DFT results

At the ωB97X-D3(BJ) level, the reaction of SiH₂I₂ with Si₂Cl₆ to form SiH₂ISiCl₃ and SiCl₃I in the gas phase shows an activation entropy at 298 K and 1 bar (from separated reactants, singlet path) of -180.9 J/(mol K) and a zero-point contribution to the activation enthalpy (from separated reactants, singlet path) of -0.6 kJ/mol. At the DD-r²SCAN + one-dimensional multiphonon theory with HSE06 coupling level, a missing Si atom (V_Si) in zirconium silicate [#141] (net spin 0 μB at charge -2 and 1 μB at charge -3, in a metastable form at charge -3) (remark: one charge is never the lowest (negative U); the repulsion is overstated; such values missed their lab check badly, and real capture can be far faster) shows a direct multiphonon capture cross-section at 300 K (electron capture at charge -2) of 2.6e-22 cm². At the PBE0-D3(BJ)//ωB97X-D3(BJ) level, the reaction of RuOF₄ with Si₂Cl₆ to form RuO(SiCl₃)F₃ and SiCl₃F in the gas phase (remark: not checked against measurements; a species has a lower, rearranged form) shows a reaction enthalpy at 298 K of -216.7 kJ/mol. According to rev-vdW-DF2, Si₃H₈ on Si-terminated tetragonal WSi₂(112) with 4.0 N(CH₃)₂ nm⁻² preadsorbed (1.24 nm² cell) (remark: this method missed its lab check on clean surfaces) has an adsorption energy (negative if bound) of -0.43 eV and a change in adsorption energy from the clean surface (positive if weaker) of 0.11 eV. At the HSE06 level, the Ti-O pair (Ti_Hf–Oᵢ) in polar orthorhombic hafnium oxide [#29] (charge -1, spin 1/2, about C1 symmetry, nucleus: O with 2 Hf at 2.02 to 2.10 Å and 1 Ti at 2.14 Å, 4.0 Å from the atom with the most spin) (remark: this charge is never the stable one; the electron may be partly the host's own) shows a net p spin on the atom (in its PAW sphere) of 0.029 electrons. According to r2SCAN, an O atom (bonded to 3 In and 1 Zn; 3.94 Å from the defect) at an O vacancy holding one H (charge -1; as H on metal; the missing O was bonded to 1 In and 2 Zn; nearest metals Zn at 1.7 Å, Zn at 1.9 Å, In at 2.1 Å, Zn at 3.3 Å and Zn at 3.5 Å) in amorphous In-Zn mixed oxide with a molar In-to-Zn ratio of 1:1 (remark: not checked against measurements; a learned potential made the glass; it may ionize in a larger cell; metals trap two of the electrons, and in HSE06 such forms are almost never as stable as charge +1; without the cell's charged background, about 0.2 eV higher per unit of positive charge; with the core hole its sign may differ) has an initial-state O 1s binding-energy shift (relative to its element's mean in the defect-free film) of -0.03 eV and an initial-state O 1s binding-energy shift (relative to the same atom without the defect) of 0.05 eV. According to transition-state theory on RPBE with PBEsol's prefactor, an individual Cr adatom at the Pd(111) B-step with triangular microfacets (remark: the same calculation in r2SCAN+rVV10 missed its lab check on barriers; the adatom is metastable, as it's lower once it enters or rearranges the surface; the slab's magnetism may be an artefact) has a rate per path of hopping along the step's foot (25 °C) of 3.2e+06 s⁻¹, a rate per path of hopping along the step's foot (100 °C) of 5e+07 s⁻¹, a rate per path of hopping along the step's foot (250 °C) of 1.1e+09 s⁻¹ and a rate per path of hopping along the step's foot (400 °C) of 6.3e+09 s⁻¹. According to LC-ωPBE-D3(BJ)/SMD//B3LYP-D4, aqueous Si-O scission with HF₂⁻ as the etching species (Si(OH)₂F-OSiH₃ cluster for SiO₂) (no further explicit waters, etchant at 1 mol/L, associative path) (remark: this method missed its lab check; with so few waters the separated reactants lie too high, so the etchant seems too reactive) has a Gibbs energy of the reactant complex relative to the separated reactants (25 °C) of -5.5 kJ/mol, a Gibbs energy of the first transition state relative to the separated reactants (Si-F forms, 25 °C) of 15.9 kJ/mol, a Gibbs energy of the intermediate relative to the separated reactants (adduct, 25 °C) of -1.2 kJ/mol, a Gibbs energy of the second transition state relative to the separated reactants (Si-O breaks and H transfer, 25 °C) of 33.2 kJ/mol and a Gibbs energy of the product complex relative to the separated reactants (25 °C) of -14.4 kJ/mol. At the HSE06 at r²SCAN's lattice level, the Sc-N pair (Sc_Al–Nᵢ) in wurtzite aluminum nitride (charge 0, Cs symmetry, local vibrational mode: the only one, mainly a stretch of N-N) shows a harmonic wavenumber of 1375 cm-1. At the HSE06 level, the Fe-Be pair (Fe_Ga–Beᵢ) in wurtzite gallium nitride (charge +1, spin 2, about Cs symmetry, nucleus: Be with 3 N at 1.65 to 1.77 Å, 1 Fe at 2.24 Å and 4 Ga at 2.27 to 2.61 Å, part of the defect, 2.24 Å from the atom with the most spin) shows an isotropic ⁹Be hyperfine coupling a of 0.42 MHz, an axial ⁹Be hyperfine coupling b (A∥ = a + 2b) of -0.81 MHz, a quadrupole coupling eQVzz/h of ⁹Be of 1.79 MHz, a field-gradient asymmetry η of 0.42, a net spin on the atom (in its Voronoi cell) of -0.005 electrons and a net s spin on the atom (in its PAW sphere) of -0.001 electrons. At the r2SCAN level, a substitutional Re impurity at the Y site (Re_Y) in YAl₃N₄ [#8] (an ordered alloy) (remark: the spin is unsure) shows a unpaired electrons (charge +4) of 0.0, a unpaired electrons (charge +3) of 1, a unpaired electrons (charge +2) of 2, a unpaired electrons (charge +1) of 1, a local moment on the Re atom (charge +3, in its PAW sphere) of 0.74 μB and a local moment on the Re atom (charge +2, in its PAW sphere) of 1.36 μB. At the HISS level, a substitutional Zn impurity at the Y site (Zn_Y) in cubic yttrium oxide [#206] (on the Y site with 6 O neighbours at a mean 2.28 Å, net spin 0 μB at charge -1 and 1 μB at charge -2) (remark: it has rearranged away from the named sites; one charge is never the lowest (negative U); from an extrapolated curve; such values missed their lab check) shows a relaxation energy (charge -2, from the geometry of charge -1) of 1.77 eV.